First-principles data

crystal & space group & functional & hole effective mass along [010] [m₀] & m_h at 2° to [100] [m₀] \\
\hline
rubidium radium vanadium sulfide (RbRaVS4) & P21/m & r2SCAN+rVV10 & 0.74 & 2.8 \\